DFT results

At the r2SCAN+D3(BJ) level, orthorhombic GaAlTe3 [Cmc2_1] shows a formation energy from the elements of -0.42 eV/atom.

According to PBEsol, orthorhombic VWGe2Si2 [Amm2] has a formation energy from the elements of -0.29 eV/atom.

According to r2SCAN+D3(BJ), trigonal SnZrHf2Se8 [P3m1] has a formation energy from the elements of -1.28 eV/atom.

According to rVV10, BiAsSeTe2 [R-3m] has a formation energy from the elements of -0.15 eV/atom.

According to optPBE-vdW, rhombohedral Ga6InN7 [R3m] (remark: doubtful: it includes the strain energy of another functional's geometry) has a formation energy from the elements of -0.42 eV/atom.

According to PBEsol, tetragonal CuAu2Fe [P4/mmm] has a formation energy from the elements of 0.06 eV/atom.

According to r2SCAN+D3(BJ)-ATM, monoclinic InGaK2O4 [P2/m] has a formation energy from the elements of -1.87 eV/atom.

According to optB88-vdW, trigonal Al3ZnY2 [P3m1] (remark: doubtful: it includes the strain energy of another functional's geometry) has a formation energy from the elements of -0.56 eV/atom.